DFT results

dissociative ionization of gaseous ZrF(OH)3 by electron impact to give ZrF(OH)2 + OH⁺ + 2 e⁻
functional: CCSD(T)//ωB97X-D3(BJ)
remark: not checked against measurements
thermochemical threshold at 0 K: 18.40 eV

gas-phase ion-pair formation e⁻ + SnMe2I2 → SnMe2I⁺ + I⁻ + e⁻
functional: B2GP-PLYP-D3(BJ)//ωB97X-D3(BJ)
remark: not checked against measurements
thermochemical threshold at 0 K: 6.70 eV

gas-phase dissociative electron attachment e⁻ + GeMe2(CF3) → GeMe(CF3)⁻ + CH3
functional: B2GP-PLYP-D3(BJ)//ωB97X-D3(BJ)
remark: not checked against measurements
thermochemical threshold at 0 K: 0.67 eV

electron-impact ion-pair formation from gas-phase RhFCl2 giving RhFCl⁺ and Cl⁻
functional: ωB97M-V//ωB97X-D3(BJ)
remark: not checked against measurements; a ground state's spin is unsure
thermochemical threshold at 0 K: 8.88 eV